Simulation summary

r2SCAN ΔSCF on r2SCAN+rVV10 geometries predicts that a C atom (bonded to 3 H and In; one of 3 alike) of intact adsorbed InMe3 on α-quartz SiO2(10-10) with 7.6 vicinal silanols per nm² (coverage 0.76 per nm²) (remark: its lab check passed, but had no case like this) has an E_B(C 1s) (adsorbate-free surface E_vac = 0, calibrated to one experimental line) of 288.95 eV. r2SCAN ΔSCF on r2SCAN+rVV10 geometries predicts that a C atom (in C6H18N3Sn; bonded to 3 H and N; C-N 1.47 Å; one of 5 alike) of the adsorbed product of the step Sn(NMe2)4 → Sn(NMe2)3* + NMe2* on bare monoclinic HfO2(-111) (coverage 0.76 per nm²) (remark: its lab check passed, but had no case like this; the product may have lower forms) has an E_B(C 1s) (adsorbate-free surface E_vac = 0, calibrated to one experimental line) of 291.17 eV. r2SCAN ΔSCF on r2SCAN+rVV10 geometries gives a C atom (bonded to 2 H, O and C) of intact adsorbed EtOH on amorphous Si3N4 surface bearing 4.3 F nm⁻² and 4.3 NH nm⁻² (coverage 0.86 per nm²) (remark: its lab check passed, but had no case like this; one small patch, and a learned potential made the glass; the surface is metastable, as it has a lower form) an E_B(C 1s) (adsorbate-free surface E_vac = 0, calibrated to one experimental line) of 292.21 eV. PBEsol ΔSCF on r2SCAN+rVV10 geometries gives a C atom (bonded to 3 H and N; one of 8 alike) of intact adsorbed Hf(NMe2)4 on bare AlN(10-10) (coverage 0.59 per nm²) (remark: its lab check passed, but had no case like this; partly dissociated, with a bond stretched by over 18%) an E_B(C 1s) (adsorbate-free surface E_vac = 0, calibrated to one experimental line) of 291.03 eV. HSE06 ΔSCF on r2SCAN+rVV10 geometries predicts that a C atom (in C7H18NSi, which has no bond to the surface; bonded to 2 H and 2 C; one of 2 alike) of reacted trimethyl(pyrrolidino)silane (turned into C7H18NSi (with H from the slab, with no bond to the surface)) on hydroxyl-covered anatase TiO2(001) with a terminal OH density of 4.7 × 10¹⁴ cm⁻² (coverage 0.78 per nm²) (remark: its lab check passed, but had no case like this; the real surface's full reconstruction is left out; other products may be lower) has an E_B(C 1s) (adsorbate-free surface E_vac = 0, calibrated to one experimental line) of 291.01 eV. PBEsol ΔSCF on r2SCAN+rVV10 geometries gives a C atom (bonded to H, 2 C and Co; one of 3 alike) of intact adsorbed CoCp2 on bare (110)-oriented molybdenum surface (coverage 0.89 per nm²) (remark: its lab check passed, but had no case like this; partly dissociated, with a bond stretched by over 18%) a C 1s binding energy (referenced to the Fermi level, calibrated to one measured line) of 284.20 eV. PBEsol ΔSCF on r2SCAN+rVV10 geometries predicts that a C atom (in C13H17HfO; bonded to 3 C and Hf; one of 2 alike) of reacted Hf(MeCp)2Me(OMe) (split into C13H17HfO (on O) and CH3 (on Ru)) on Ru(0001)-(2×2) with 0.25 ML of O in hcp sites (coverage 0.57 per nm²) (remark: its lab check passed, but had no case like this; other products may be lower) has a C 1s binding energy (referenced to the Fermi level, calibrated to one measured line) of 284.77 eV. RPBE ΔSCF on r2SCAN+rVV10 geometries predicts that a C atom (bonded to H and 2 C, and to Si of the surface; one of 2 alike) of intact adsorbed CoCp(CO)2 on bare NiSi(010), in the setting Pnma, whose b is the shortest axis (coverage 0.89 per nm²) (remark: its lab check passed, but had no case like this; the thin slab distorts; the surface is metastable, as it has a lower form; partly dissociated, with a bond stretched by over 18%) has a C 1s binding energy (referenced to the Fermi level, calibrated to one measured line) of 283.87 eV. PBEsol ΔSCF on r2SCAN+rVV10 geometries gives a C atom (in C8H26HfN4; bonded to 3 H and N; one of 8 alike) of reacted Hf(NMe2)4 (turned into C8H26HfN4 (with H2 from the slab, on O)) on hydroxylated monoclinic ZrO2(001), with 7.5 bridging OH per nm² (coverage 0.93 per nm²) (remark: its lab check passed, but had no case like this; other products may be lower) an E_B(C 1s) (adsorbate-free surface E_vac = 0, calibrated to one experimental line) of 290.78 eV. PBEsol ΔSCF on r2SCAN+rVV10 geometries predicts that a C atom (in C2H6Al; bonded to 3 H and Al; C-Al 2.02 Å) of reacted AlMe3 (split into C2H6Al (on O) and CH3 (on Zn)) on hydroxylated wurtzite ZnO(0001) (5.6 bridging OH/nm²) (coverage 0.92 per nm²) (remark: its lab check passed, but had no case like this; the slab has an unscreened polarization field; the slab's own field lowers the top's lines by roughly 0.2 eV against the substrate's; other products may be lower) has an E_B(C 1s) (adsorbate-free surface E_vac = 0, calibrated to one experimental line) of 286.73 eV. RPBE ΔSCF on r2SCAN+rVV10 geometries predicts that a C atom (bonded to N and 2 C) of intact adsorbed benzotriazole on bare (0001)-oriented cobalt surface (coverage 1.19 per nm²) (remark: its lab check passed, but had no case like this) has a C 1s binding energy (referenced to the Fermi level, calibrated to one measured line) of 285.77 eV. r2SCAN ΔSCF on r2SCAN+rVV10 geometries predicts that a C atom (bonded to O and 2 C, and to O of the surface) of intact adsorbed hexafluoroacetylacetone (enol) on clean β-Ga2O3(010) surface (coverage 0.73 per nm²) (remark: its lab check passed, but had no case like this; the surface is metastable, as it has a lower form; at best metastable, as a reacted form is lower; a bond of the surface opens) has an E_B(C 1s) (adsorbate-free surface E_vac = 0, calibrated to one experimental line) of 294.55 eV.